DFT results

Within HSE06@PBE, a sheet of InTe [P63/mmc] (3 layers) is found to have a valence band maximum below the vacuum level of 5.12 eV.